Simulation summary

We ran RPBE-D3//r²SCAN+rVV10 on Pt(MeCp)Me3 adsorbed on bare GaN(10-10) (coverage 1.01 per nm², reacted: split into PtC8H13 (on Ga and N) and CH3 (on Ga), 4 Pt-C bonds opened) (remark: not checked against measurements; other products may be lower) and found that its reactive chemisorption energy, gas-phase reference (negative = exothermic) is -2.52 eV.